{"compound": "surface reaction Si3H8* → SiH3SiH2SiH2* + H* over NiSi(111) (Ni/Si termination) at an acac coverage of 1.9 per nm²", "system": "1.54 nm² cell, acac: acetylacetonate", "method": "rev-vdW-DF2", "remark": "this method missed its lab check on clean surfaces' barriers; the clean surface's cell may differ in width; it binds differently on the clean surface", "coverage-induced shift of the transition-state energy from its clean-surface value, both relative to the gas phase [eV]": 0.42}
{"compound": "CMo", "space_group": "P-6m2, #187", "system": "vacancy-mediated migration of Zn, substituting for Mo, as a complex with a vacant Mo site", "method": "r2SCAN", "q_Bader(Zn) at the transition state [e]": 0.85, "magnetic moment of Zn at the transition state [Bohr magnetons]": 0, "relaxation volume at the saddle point [Å3]": 1.1, "minimum Zn-C distance at the transition state [angstrom]": 2.28, "minimum Zn-Mo distance at the transition state [angstrom]": 2.78}